Compound, Symmetry, Case, Theory, Remark, Result, experiment
Nb1 Se2 Te2 Ti1, Pm, -, PBEsol, -, D(E) averaged from about 0.2 eV below to about 0.2 eV above EF 0.566 states/eV per atom, -
NbReS2Se2, P-6m2, -, r2SCAN+rVV10, -, D(E) averaged from about 0.2 eV below to about 0.2 eV above EF 0.569 states/eV per atom; degree of spin polarisation around EF 29.53 %; largest atomic spin magnetic moment 0.564 μ_B, -
C1 Si2 Sn1, Pmm2, -, PBEsol, -, D(E) averaged from about 0.2 eV below to about 0.2 eV above EF 0.250 states/eV per atom; mean Fermi speed 8.419 10⁵ m/s, -
Al2 Pd1, Fm-3m, -, r2SCAN, -, D(E) averaged from about 0.2 eV below to about 0.2 eV above EF 0.370 states/eV per atom; mean Fermi speed 10.96 10⁵ m/s, -
A15 V3Co, -, -, PBEsol, doubtful, D(E) averaged from about 0.2 eV below to about 0.2 eV above EF 0.763 states/eV per atom, -
Al1 Bi1 Pd4 Y4, P4/m, -3% uniaxial strain along [100], AM05, -, D(E) averaged from about 0.2 eV below to about 0.2 eV above EF 0.589 states/eV per atom, -
CoCuSn2, P-3m1, -1.5% biaxial strain in the (11-20) plane, r2SCAN, -, D(E) averaged from about 0.2 eV below to about 0.2 eV above EF 0.589 states/eV per atom; mean Fermi speed 5.894 10⁵ m/s; strain energy Es 4.116 meV per atom; mean biaxial stress (tension positive) -2.462 GPa, -
NiSi, F-43m, -, PBE, -, D(E) averaged from about 0.2 eV below to about 0.2 eV above EF 0.492 states/eV per atom; mean Fermi speed 8.321 10⁵ m/s; relative energy E_rel (reference: Pnma structure) 734.6 meV per atom, -
ZrMoS4, P-6m2, -, r2SCAN+D3(BJ), doubtful, D(E) averaged from about 0.2 eV below to about 0.2 eV above EF 0.146 states/eV per atom, -
Ba2 O6 Ta1 Ti1, P4/mmm, -1% biaxial strain in the (001) plane, PBEsol, -, D(E) averaged from about 0.2 eV below to about 0.2 eV above EF 0.210 states/eV per atom; strain energy Es 3.634 meV per atom; mean biaxial stress (tension positive) -4.163 GPa, -
Bi1 Sb1 Te3, C2/m, -, PBE+D3(BJ), doubtful, D(E) averaged from about 0.2 eV below to about 0.2 eV above EF 0.035 states/eV per atom, -
Ni1 Ru1 Si4, R-3m, at 6 GPa, PBE, -, D(E) averaged from about 0.2 eV below to about 0.2 eV above EF 0.334 states/eV per atom, -
Nb1 S4 Sc1, P-6m2, -, PBE+D3(BJ), -, D(E) averaged from about 0.2 eV below to about 0.2 eV above EF 0.620 states/eV per atom, -
Ca1 Mg1 Nb2 P4, P4/mmm, -, PBE, doubtful, D(E) averaged from about 0.2 eV below to about 0.2 eV above EF 0.357 states/eV per atom, -
Al2 Nb1 Ru4 Ti1, R-3m, -1% biaxial strain in the (0001) plane, LDA, -, D(E) averaged from about 0.2 eV below to about 0.2 eV above EF 0.541 states/eV per atom, -
Sr2TiNbO6, P4/mmm, -2.4% biaxial strain in the (110) plane, PBEsol, -, D(E) averaged from about 0.2 eV below to about 0.2 eV above EF 0.183 states/eV per atom; strain energy Es 16.67 meV per atom; mean biaxial stress (tension positive) -9.104 GPa, -
C1 Mo2 N4 Nb3, Amm2, +1.5% biaxial strain in the (001) plane, r2SCAN, -, D(E) averaged from about 0.2 eV below to about 0.2 eV above EF 0.208 states/eV per atom, -
Cd1 Li1, Fd-3m, on the lattice of LiAl, r2SCAN, -, D(E) averaged from about 0.2 eV below to about 0.2 eV above EF 0.281 states/eV per atom; mean Fermi speed 11.62 10⁵ m/s, -
Al5 Au2, I4/mmm, at 8 GPa, LDA, -, D(E) averaged from about 0.2 eV below to about 0.2 eV above EF 0.326 states/eV per atom, -
Tl-1201 (Sr2CuTlO5), P4/mmm, -, PBE, doubtful, D(E) averaged from about 0.2 eV below to about 0.2 eV above EF 0.382 states/eV per atom, -
Cs1 Mo1 O3, Pm-3m, on the lattice of CsMoF3, PBE, -, D(E) averaged from about 0.2 eV below to about 0.2 eV above EF 0.314 states/eV per atom; largest atomic spin magnetic moment 0.000 μ_B, -
N1 Ti1, -, +0.75% biaxial strain in the (110) plane, PBEsol, -, D(E) averaged from about 0.2 eV below to about 0.2 eV above EF 0.426 states/eV per atom; mean Fermi speed 7.005 10⁵ m/s, -
Al, Fm-3m, -, SCAN, -, D(E) averaged from about 0.2 eV below to about 0.2 eV above EF 0.371 states/eV per atom; mean Fermi speed 15.12 10⁵ m/s; shear modulus (VRH average) 21.67 GPa; VRH Young's modulus 59.60 GPa; C11 108.6 GPa; C12 65.08 GPa, "shear modulus = 26 GPa (typical value), Young's modulus = 72 GPa (pure, soft), C11 = 108 GPa (fcc, single crystal, 298 K), C12 = 61.3 GPa (cubic, single crystal, 298 K)"
InH2F, P4/mmm, -0.75% uniaxial strain along [001], LDA, -, D(E) averaged from about 0.2 eV below to about 0.2 eV above EF 0.069 states/eV per atom; strain energy Es 0.663 meV per atom; axial stress under uniaxial loading (tensile positive) -1.955 GPa, -